Simulation summary

Pt₃Y (space group Pm3̄m, #221), cell parameters taken from YSn₃ | LAK | density of states N(E) averaged over approximately EF ± 0.2 eV 0.958 states/eV per atom
Co₄NNi₄ (space group I4/mmm, #139), +3.6% axial strain in the [001] direction | DFT (PBEsol) | density of states N(E) averaged over approximately EF ± 0.2 eV 1.375 states/eV per atom | spin polarisation near the Fermi level -60.51 % | maximum local spin moment 1.264 μB | strain energy per atom 9.957 meV atom⁻¹ | longitudinal stress in uniaxial tension (+) or compression (−) 9.079 GPa
Pt2Te (space group P63/mmc) | MS0 | density of states N(E) averaged over approximately EF ± 0.2 eV 0.429 states/eV per atom
Cr₅Mn (space group Cmmm, #65) | r2SCAN meta-GGA | density of states N(E) averaged over approximately EF ± 0.2 eV 0.916 states/eV per atom
In₄PdPt₃ (space group Im3̄m, #229), +0.75% axial strain in the [110] direction | r2SCAN+SOC | density of states N(E) averaged over approximately EF ± 0.2 eV 0.323 states/eV per atom
CuPtRhTi (space group Pmmm, #47), under 1.5 GPa pressure | r2SCAN+D3(BJ)-ATM | density of states N(E) averaged over approximately EF ± 0.2 eV 0.196 states/eV per atom | Fermi velocity averaged over the Fermi surface 4.278 10⁵ m/s
AlCaCu₂ (space group R3̄m, #166) | DFT (PBEsol) | density of states N(E) averaged over approximately EF ± 0.2 eV 0.444 states/eV per atom | Fermi velocity averaged over the Fermi surface 7.339 10⁵ m/s | polycrystalline shear modulus in the Voigt-Reuss-Hill approximation 34.58 GPa | aggregate Young's modulus Y (VRH) 87.24 GPa | second-order elastic constant C11 164.4 GPa | second-order elastic constant C12 53.02 GPa
TaNiSi2 (space group Cmcm) | r2SCAN+rVV10 | density of states N(E) averaged over approximately EF ± 0.2 eV 0.439 states/eV per atom